Computed values

HSE06 run on Cu2NaKRb2Sb2 in Pm finished: mean distance from the Sb site to its 2 nearest neighbours = 2.519 Å
PBEsol run on InSbS2 in P2/m finished: mean distance from the Sb site to its 2 nearest neighbours = 2.727 Å